Simulation summary

With LAK on r2SCAN geometries, we obtain for the F-43m phase of BAs with Cd-for-B substitution at 3.12% of the B positions (doping level 1.1×10²¹ cm⁻³) (periodic neutral impurities, r2SCAN lattice of the undoped host, spin-orbit coupling neglected) (remark: not checked against measurements; its carriers are neither clearly free nor bound) a dopant-induced CB edge shift (host-core reference) of 0.063 eV, an unfolded spectral weight of the conduction band minimum of 94 % and a projection of the CBM state onto Cd of 1.8 %. With TASK on r2SCAN+rVV10 geometries, we obtain for silicon-doped 2H-WS₂ (P63/mmc) at a doping level of 7.7×10²⁰ atoms/cm³ (2.08% S-site substitution) (periodically doped bulk layered solid, neutral dopants, cell held at the pristine r2SCAN+rVV10 size and shape, no spin-orbit interaction) (remark: not checked against measurements) a dopant-induced CB edge shift (host-core reference) of 0.009 eV, an unfolded spectral weight of the conduction band minimum of 94 % and a projection of the CBM state onto Si of 0.2 %. With HSE06 on r2SCAN geometries, we obtain for 3.0×10²¹ cm⁻³ O-doped SiC (polytype 4H, P63mc, Si-site dopant fraction 6.25%) (neutral dopants periodically arranged on quasi-cubic sites (4 C neighbors, C_s symmetry), undoped lattice constants from r2SCAN, SOC omitted) (remark: not checked against measurements; the structure may be peculiar to so small a cell; another form is close in energy, and other methods may prefer it) a dopant-induced CB edge shift (host-core reference) of 0.311 eV, an unfolded spectral weight of the conduction band minimum of 83 % and a projection of the CBM state onto O of 1.3 %. Calculations on the F-43m phase of BP with Cd-for-B substitution at 6.25% of the B positions (doping level 2.7×10²¹ cm⁻³) (periodic neutral impurities, r2SCAN lattice of the undoped host, spin-orbit coupling neglected) with LAK on r2SCAN geometries (remark: not checked against measurements; its carriers are neither clearly free nor bound) yield a dopant-induced CB edge shift (host-core reference) of 0.184 eV, an unfolded spectral weight of the conduction band minimum of 89 % and a projection of the CBM state onto Cd of 5.4 %. With r2SCAN on r2SCAN+rVV10 geometries, we obtain for P3̅m1 HfS₂ with V at 1.7×10²¹ cm⁻³ on 11.1% of Hf sites (periodically doped bulk layered solid, neutral dopants, cell held at the pristine r2SCAN+rVV10 size and shape, no spin-orbit interaction) (remark: not checked against measurements) a dopant-induced CB edge shift (host-core reference) of 0.033 eV, an unfolded spectral weight of the conduction band minimum of 60 %, a projection of the CBM state onto V of 32 % and a CB edge exchange splitting (minority spin minus majority spin) of -0.370 eV.